DFT results

PBE predicts that β-quartz GeO2 [P6222] has a lowest optical-branch frequency at the BZ center (negative for an imaginary mode) of -108.9 cm-1. PBE0 predicts that MnPS3 [C2/m] (+2.25% uniaxial strain along [010], other dimensions held) has a net magnetization of 0.00 Bohr magnetons per atom.